Calculations on an F atom (in F3W; bonded to W) of the adsorbed product of the step WF4* → WF3* + F* (earlier: WF6 dissociates at its bond to F, then the fragment gives F to the face) on bare Mo(110) (coverage 0.89 per nm²) with r²SCAN on r²SCAN+rVV10 geometries (remark: the product may have lower forms) yield a ground-state partial charge on F from Bader analysis of -0.65 e, a Bader atomic charge q(F) in the core-hole final state, hole charge counted of 0.01 e and an adsorbate Bader electron gain in the core-hole state (overstates charge transfer) of 0.92.